DFT results

Calculations on a Zr₂MgN₃(010) slab (Pnma) with RPBE yield a DFT-RPBE adsorption energy E_ads of H of 0.28 eV. With RPBE, we obtain for a Pd₅Se(111) slab (C2/m) a DFT-RPBE adsorption energy E_ads of H of -0.43 eV, a DFT-RPBE adsorption energy E_ads of S of -1.24 eV and a difference in energy of adsorption (H minus S) at the GGA-RPBE level of 0.80 eV. Calculations on an Os₂PrP₂(202̄1) slab (P3₂21) with RPBE yield a DFT-RPBE adsorption energy E_ads of H of -0.84 eV. With RPBE, we obtain for a CdPrKTe₃(010) slab (Cmcm) (remark: relaxed again to a b axis 8% longer than its try's) a DFT-RPBE adsorption energy E_ads of H of 1.61 eV. With RPBE, we obtain for the (001) surface of Ca5Pd2Bi (I4/mcm) a DFT-RPBE adsorption energy E_ads of H of -0.37 eV. With RPBE, we obtain for InAlBi2 (I-42d) (remark: relaxed again to a volume 9% larger than its try's) a DFT-RPBE adsorption energy E_ads of H of 0.48 eV. Calculations on the (221) surface of Mn6CoRu (Cmmm) with RPBE yield a DFT-RPBE adsorption energy E_ads of H of -0.64 eV, an adsorption energy of OH calculated with the RPBE functional of -0.85 eV and a RPBE ΔΔE_ads (H − OH) of 0.21 eV. Calculations on the (10-110) surface of Fe2Co2Al (R-3m) (slab: large) with RPBE yield a DFT-RPBE adsorption energy E_ads of H of -0.65 eV, an adsorption energy of CH₃ calculated with the RPBE functional of 0.47 eV and a RPBE ΔΔE_ads (H − CH₃) of -1.12 eV. Calculations on a Zr₄Sc₅N₁₀(010) slab (C2/m) with RPBE yield a DFT-RPBE adsorption energy E_ads of H of -0.52 eV. With RPBE, we obtain for GaTiGe (Cmcm) (remark: −0.06 eV on another face) a DFT-RPBE adsorption energy E_ads of H of 0.384 eV. With RPBE, we obtain for the (210) surface of CrFeP (Pnma) (slab: large) a DFT-RPBE adsorption energy E_ads of H of -0.745 eV. With RPBE, we obtain for a SnCu₃(101̄0) slab (P6₃/mmc) a DFT-RPBE adsorption energy E_ads of H of -0.12 eV. Calculations on a Hf₂Te(001) slab (C2/m) with RPBE yield a DFT-RPBE adsorption energy E_ads of H of -0.55 eV, an adsorption energy of OH calculated with the RPBE functional of -1.59 eV and a RPBE ΔΔE_ads (H − OH) of 1.04 eV. Calculations on an Au₇Ag(111) slab (Fm3̄m) with RPBE yield a DFT-RPBE adsorption energy E_ads of H of 0.314 eV, an adsorption energy of CO calculated with the RPBE functional of 0.09 eV and a RPBE ΔΔE_ads (H − CO) of 0.22 eV. With RPBE, we obtain for an Au₄Ca₂Ba(11̄0) slab (P1̄) (remark: relaxed again to a volume 8% larger than its try's) a DFT-RPBE adsorption energy E_ads of H of 0.00 eV. With RPBE, we obtain for a Hf₄N₃(101̄1) slab (R3m) a DFT-RPBE adsorption energy E_ads of H of -1.271 eV. Calculations on the (010) surface of Ba6Pt (Pnma) with RPBE yield a DFT-RPBE adsorption energy E_ads of H of -0.558 eV. With RPBE, we obtain for a C49 ZrSi₂(021) slab a DFT-RPBE adsorption energy E_ads of H of -0.45 eV, a DFT-RPBE adsorption energy E_ads of Cl of -1.26 eV and a difference in energy of adsorption (H minus Cl) at the GGA-RPBE level of 0.81 eV. With RPBE, we obtain for a Zn₂MgS₃(100) slab (Cmc2₁) a DFT-RPBE adsorption energy E_ads of H of 1.84 eV. With RPBE, we obtain for LaMg3Ag2 (P6/mmm) a DFT-RPBE adsorption energy E_ads of H of -0.51 eV. With RPBE, we obtain for the (112) surface of TaPd6Ag (P4/mmm) a DFT-RPBE adsorption energy E_ads of H of -0.50 eV. Calculations on a Ga₅Co₂Ti₂Zr₂(100) slab (P2/m) with RPBE yield a DFT-RPBE adsorption energy E_ads of H of -0.69 eV, a DFT-RPBE adsorption energy E_ads of N of -1.83 eV and a difference in energy of adsorption (H minus N) at the GGA-RPBE level of 1.14 eV. With RPBE, we obtain for the (10-1) surface of Sr2YTaO6 (P21/c) a DFT-RPBE adsorption energy E_ads of H of 0.71 eV. With RPBE, we obtain for the (110) surface of Pd2AgBi (Fm-3m) a DFT-RPBE adsorption energy E_ads of H of -0.113 eV, an adsorption energy of CO calculated with the RPBE functional of -0.91 eV and a RPBE ΔΔE_ads (H − CO) of 0.80 eV. With RPBE, we obtain for the (0001) surface of Ti5Al2C3 (R-3m) a DFT-RPBE adsorption energy E_ads of H of -1.29 eV, an adsorption energy of OH calculated with the RPBE functional of -2.41 eV and a RPBE ΔΔE_ads (H − OH) of 1.12 eV. Calculations on a PtGd₂(001) slab (Pnma) with RPBE yield a DFT-RPBE adsorption energy E_ads of H of -0.55 eV. Calculations on the (111) surface of AuCu3-type UGe3 (Pm-3m) with RPBE yield a DFT-RPBE adsorption energy E_ads of H of 0.56 eV, an adsorption energy of CH₃ calculated with the RPBE functional of 0.97 eV and a RPBE ΔΔE_ads (H − CH₃) of -0.42 eV. With RPBE, we obtain for a L10 PdFe(101) slab (P4/mmm) a DFT-RPBE adsorption energy E_ads of H of -0.27 eV, a DFT-RPBE adsorption energy E_ads of S of -1.595 eV and a difference in energy of adsorption (H minus S) at the GGA-RPBE level of 1.32 eV. Calculations on Hf2Si (I4/mcm) with RPBE yield a DFT-RPBE adsorption energy E_ads of H of -0.88 eV. Calculations on a Co₅TiSc₄(110) slab (P4/mmm) with RPBE yield a DFT-RPBE adsorption energy E_ads of H of -0.87 eV, a DFT-RPBE adsorption energy E_ads of N of -1.93 eV and a difference in energy of adsorption (H minus N) at the GGA-RPBE level of 1.06 eV. Calculations on a ScCaSb(001) slab (I4/mmm) with RPBE yield a DFT-RPBE adsorption energy E_ads of H of 0.04 eV, an adsorption energy of OH calculated with the RPBE functional of -1.33 eV and a RPBE ΔΔE_ads (H − OH) of 1.36 eV. Calculations on a Cu₃Li(112) slab (I4/mmm) with RPBE (remark: relaxed again to a volume 9% larger than its try's) yield a DFT-RPBE adsorption energy E_ads of H of -0.29 eV, an adsorption energy of OH calculated with the RPBE functional of -1.06 eV and a RPBE ΔΔE_ads (H − OH) of 0.77 eV.